{"compound": "substitutional Hf on the Ta site in amorphous Ru37Ta37N26", "system": "average over sites", "method": "DFT-r2SCAN", "remark": "not checked against measurements; a learned potential made the glass; only 2 sites gave a value; sites were chosen for an easy hop of the host's atom", "binding energy with an adjacent tantalum vacancy, positive when binding is favorable [eV]": -0.09, "ΔE‡ for the hop into a neighboring Ta vacancy [eV]": 1.17, "activation energy of the vacancy hop relative to that of Ta itself (difference in barriers minus vacancy binding) [eV]": -0.24}
{"compound": "substitutional Ru on the Ta site in amorphous Ta50N32O18", "system": "average over sites", "method": "PBEsol on r2SCAN geometries", "remark": "not checked against measurements; a learned potential made the glass; some hops differ from the host atom's; sites were chosen for an easy hop of the host's atom", "binding energy with an adjacent tantalum vacancy, positive when binding is favorable [eV]": -0.50}
{"compound": "Mg on Ta's site in amorphous TaB2", "system": "mean over sites", "method": "RPBE on r2SCAN geometries", "remark": "not checked against measurements; a learned potential made the glass; sites were chosen for an easy hop of the host's atom", "binding energy with an adjacent tantalum vacancy, positive when binding is favorable [eV]": 0.08, "ΔE‡ for the hop into a neighboring Ta vacancy [eV]": 0.75, "activation energy of the vacancy hop relative to that of Ta itself (difference in barriers minus vacancy binding) [eV]": -1.43}